r2SCAN-D4//rev-vdW-DF2 gives gaseous CuC10H21N2 in the saturated vapor over solid Cu2(C10H21N2)2 (C10H21N2 has SMILES CCC(C)N=C(C)[N-]C(C)CC) (molecular crystal, space group C2/c, 2 formula units per primitive cell, an ordered model of a disordered crystal) (remark: the same calculation in rev-vdW-DF2 missed its lab check on differences between like compounds; melting and decomposition are ignored; this method overstates metal-organics' vapor pressures, on average over tenfold; the crystal's structure is less sure, from a coarse mesh; a very soft mode may overstate the entropy and pressure) a molar fraction at a saturation vapour pressure of 1 Torr of 9.5e-23. PBE0-D4//rev-vdW-DF2 predicts that gaseous AlC7H16N in the saturated vapor over solid Al2(C5H10N)2(Me)4 (C5H10N has SMILES [NH-]C1CCCC1) (molecular crystal, space group P41212, 4 formula units per primitive cell) (remark: the same calculation in rev-vdW-DF2 missed its lab check on differences between like compounds; melting and decomposition are ignored; this method overstates metal-organics' vapor pressures, on average over tenfold) has a molar fraction at a saturation vapour pressure of 1 Torr of 2.8e-11. r2SCAN+rVV10//rev-vdW-DF2 gives gaseous Sn3(Me)6S3 in the saturated vapor over solid Sn3(Me)6S3 (molecular crystal, space group P21/c, 8 formula units per primitive cell) (remark: the same calculation in rev-vdW-DF2 missed its lab check on differences between like compounds; melting and decomposition are ignored) a molar fraction at a saturation vapour pressure of 1 Torr of 1. r2SCAN+rVV10//rev-vdW-DF2 gives gaseous In2(C2H6NO)2(Et)4 in the saturated vapor over solid In2(C2H6NO)2(Et)4 (C2H6NO has SMILES NCC[O-]) (molecular crystal, space group P21/c, 2 formula units per primitive cell, hypothetical packing copied from the Al analogue) (remark: the same calculation in rev-vdW-DF2 missed its lab check on differences between like compounds; melting and decomposition are ignored) a molar fraction at a saturation vapour pressure of 1 Torr of 1. r2SCAN+rVV10//rev-vdW-DF2 predicts that gaseous InC4H12Sb in the saturated vapor over solid In3(C2H6Sb)3(Me)6 (C2H6Sb has SMILES [CH3][Sb-][CH3]) (molecular crystal, space group P21/c, 4 formula units per primitive cell) (remark: the same calculation in rev-vdW-DF2 missed its lab check on differences between like compounds; melting and decomposition are ignored; a very soft mode may overstate the entropy and pressure) has a molar fraction at a saturation vapour pressure of 1 Torr of 0.0016. r2SCAN-D4//rev-vdW-DF2 gives gaseous La2(OtBu)2(C5H5)4 in the saturated vapor over solid La2(OtBu)2(C5H5)4 (molecular crystal, space group P21/c, 2 formula units per primitive cell, hypothetical packing copied from the Er analogue) (remark: the same calculation in rev-vdW-DF2 missed its lab check on differences between like compounds; melting and decomposition are ignored; this method overstates metal-organics' vapor pressures, on average over tenfold; a very soft mode may overstate the entropy and pressure) a molar fraction at a saturation vapour pressure of 1 Torr of 0.97. rev-vdW-DF2 gives gaseous Ga2(C4H7O3)2(Me)4 in the saturated vapor over solid Ga2(C4H7O3)2(Me)4 (C4H7O3 has SMILES COC(=O)C(C)[O-]) (molecular crystal, space group P21, 2 formula units per primitive cell) (remark: this method missed its lab check on differences between like compounds; melting and decomposition are ignored; this method overstates metal-organics' vapor pressures, on average over tenfold; this functional's sublimation energies depend on the pseudopotentials) a molar fraction at a saturation vapour pressure of 1 Torr of 0.94. PBE0-D4//rev-vdW-DF2 gives gaseous Y2(OtBu)2(C5H5)4 in the saturated vapor over solid Y2(OtBu)2(C5H5)4 (molecular crystal, space group P21/c, 2 formula units per primitive cell, hypothetical packing copied from the Er analogue) (remark: the same calculation in rev-vdW-DF2 missed its lab check on differences between like compounds; melting and decomposition are ignored; this method overstates metal-organics' vapor pressures, on average over tenfold; a very soft mode may overstate the entropy and pressure) a molar fraction at a saturation vapour pressure of 1 Torr of 0.48.